r²SCAN gives the (011) facet of NbAc2LiO6 in P21/c, No. 14 a surface formation energy of 0.87 J m-2.

r²SCAN+rVV10 predicts that the (111) surface of Zn2Sn2Sb3As in C2 has a surface formation energy of 0.64 J m-2.

r²SCAN gives the (100) facet of Sn2HfBa3O9 in P4/mmm, No. 123 a surface formation energy of 1.21 J m-2.

r²SCAN predicts that the (001) facet of Al4CuPt in P4/mmm, No. 123 has a surface formation energy of 1.65 J m-2.

r²SCAN gives the (130) facet of NbBiBa2O6 in Cmc21, No. 36 a surface formation energy of 0.41 J m-2.

r²SCAN gives the (101) surface of TiB2 in I41/amd a surface formation energy of 3.87 J m-2.

r²SCAN gives the (211) facet of ZrHf2Si2 in P4/mbm, No. 127 a surface formation energy of 2.04 J m-2.

r²SCAN gives the (21-30) facet of Al3BC in P63cm, No. 185 a surface formation energy of 1.88 J m-2.

r²SCAN predicts that the (011) facet of GaMnO3 in P-1, No. 2 has a surface formation energy of 0.88 J m-2.

PBEsol predicts that the (011) facet of ScMn4N5 in Immm, No. 71 has a surface formation energy of 1.08 J m-2.

r²SCAN predicts that the (10-14) facet of Zr2SrCN2 in R-3m, No. 166 has a surface formation energy of 1.45 J m-2.

r²SCAN+rVV10 gives the (0001) facet of Ca2CsNH2 in P-3m1, No. 164 a surface formation energy of 0.42 J m-2.

r²SCAN predicts that the (01-13) facet of GaCdYGe in P-3m1, No. 164 has a surface formation energy of 0.82 J m-2.

r²SCAN+rVV10 gives the (110) facet of Sn3Ca4Sr5Na2O4 in Cmmm, No. 65 a surface formation energy of 0.84 J m-2.

r²SCAN predicts that the (311) facet of zinc blende AlAs in F-43m, No. 216 (remark: may be polar) has a surface formation energy of 1.14 J m-2.

r²SCAN+rVV10 predicts that the (331) facet of Ta3Hf in Fm-3m, No. 225 has a surface formation energy of 2.70 J m-2.

r²SCAN+rVV10 gives the (013) facet of MoCd8Hg3Te8Se4 in Cm, No. 8 (remark: perhaps lowered by a distortion) a surface formation energy of 0.35 J m-2.

r²SCAN predicts that the (40-1) surface of W4B3 in C2/m has a surface formation energy of 2.82 J m-2.

r²SCAN predicts that the (104) facet of AlCaLiN2 in P21/c, No. 14 has a surface formation energy of 1.01 J m-2.

r²SCAN predicts that the (001) facet of Ga4Au3Ba in P4/mmm, No. 123 has a surface formation energy of 0.84 J m-2.

r²SCAN+rVV10 predicts that the (101) facet of Ba4Sb2Te in Pnma, No. 62 (remark: may be polar) has a surface formation energy of 0.57 J m-2.

r²SCAN predicts that the (13-3) facet of CsRb11O12C12N12 in C2, No. 5 has a surface formation energy of 0.19 J m-2.

r²SCAN+rVV10 predicts that the (112) facet of Mo2PbSrO8 in I-4, No. 82 has a surface formation energy of 0.63 J m-2.

r²SCAN predicts that the (0001) facet of V6Ca2Ba8O25 in P3, No. 143 (remark: may be polar) has a surface formation energy of 0.63 J m-2.

r²SCAN gives the (210) facet of Co4Lu5Ge10 in P4/mbm, No. 127 (no spin) a surface formation energy of 1.48 J m-2.

r²SCAN predicts that the (110) surface of MgIn2O4 in Imma has a surface formation energy of 1.37 J m-2.

r²SCAN predicts that the (111) facet of cubic Lu2Ge2O7 (remark: may be polar) has a surface formation energy of 1.83 J m-2.

r²SCAN gives the (001) facet of Ni2ThSi2C in I4/mmm, No. 139 (no spin) a surface formation energy of 1.82 J m-2.

r²SCAN gives the (001) facet of TiNdO3Cl in C2/m, No. 12 a surface formation energy of 0.33 J m-2.

r²SCAN+rVV10 gives the (015) surface of AgBiS2 in Pnma a surface formation energy of 0.46 J m-2.

r²SCAN gives the (210) facet of SnGa2ZnN4 in Pc, No. 7 a surface formation energy of 1.75 J m-2.

r²SCAN predicts that the (001) facet of GaAsO4 in P-421m, No. 113 has a surface formation energy of 1.04 J m-2.